| compound | symmetry | system | theory | remark | result |
|---|---|---|---|---|---|
| C54 titanium disilicide | Fddd | V_Ti-mediated Ga_Ti diffusion | r2SCAN meta-GGA | - | E_m along [1 0 -1] 3.68 eV; peak energy of the highest guest-atom jump 2.35 eV; activation barrier for 3D migration (upper bound) 4.05 eV |
| ZrO2 | - | F migration by the vacancy mechanism, tetragonal, on O's site, paired with a vacancy of O, charge +1 | r2SCAN meta-GGA | At the highest saddle the closed shell isn't the lowest electronic state; this method missed its lab check | migration energy barrier E_m within the (0 0 1) plane 1.78 eV |
| gallium nitride | - | diffusion of interstitial palladium, q=+2, unpaired electrons: 2 | r2SCAN meta-GGA | If the spin changes on the way, to 0 unpaired electrons, the barrier in r2SCAN could be as low as 0.41 eV; If the spin changes on the way, to 0 unpaired electrons, the barrier in HSE06 could be as low as 0.44 eV | 2D migration barrier in the (0 0 1) plane 0.62 eV; activation barrier for 3D migration (upper bound) 1.12 eV |
| HfSiO4 | - | Mg migration by the interstitial mechanism, zircon-type, charge +2 | r2SCAN meta-GGA | this method missed its lab check | E_m along [0 0 1] 0.35 eV |
| monoclinic hafnium oxide | P21/c | diffusion of interstitial tantalum, q=+2, unpaired electrons: 1 | HSE06 hybrid DFT | - | E_m along [1 0 1] 2.72 eV |
| zinc telluride | - | diffusion of interstitial germanium, q=+2 | RPA+ on HSE06's orbitals | this method missed its lab check | E_m (3D) 1.32 eV |
| bixbyite yttrium oxide | Ia-3 | diffusion of interstitial fluorine, q=-1 | r2SCAN meta-GGA | - | E_m (3D) 1.90 eV |
| FeSi-type ruthenium monosilicide | P213 | diffusion of interstitial ruthenium, path: the easiest | r²SCAN on a learned potential's paths | - | diffusion barrier 1.01 eV |